Calculated properties

Crystal; Space group; Method; Result
CdBeTe2; P-4m2; r2SCAN meta-GGA; compression modulus 49 GPa
Pd3Au3Zn2Al4; P-3m1; r2SCAN meta-GGA; "theoretical density 10.64 g/cc; energy above the convex hull of competing phases 66 meV atom⁻¹; cohesive energy E_c 3.86 eV atom⁻¹; DOS(E_F) 0.25 per eV per atom"